Computed values

rev-vdW-DF2 gives Rh(211) with adsorbed SiHOC(CF3)(CHC(CF3)(O)) (remark: some starts fell apart, so it may be short-lived) a d(Si–H) in the adsorbate of 1.50 angstrom and a largest C-F bond length inside the adsorbate of 1.37 angstrom.
rev-vdW-DF2 predicts that SiHOC(CH3)(CHC(CH3)(O)) adsorbed on Ni/Si-terminated NiSi(111) has a d(Si–H) in the adsorbate of 1.50 angstrom.
rev-vdW-DF2 gives c-C(CH3)N(CH3)SiHN(CH3)/Co(0001) a d(Si–H) in the adsorbate of 1.51 angstrom.
rev-vdW-DF2 gives the Si-terminated MoSi2(10-11) slab (hexagonal bulk structure) with SiH3Br adsorbed a d(Si–H) in the adsorbate of 1.49 angstrom and a d(Si–Br) in the adsorbate of 2.25 angstrom.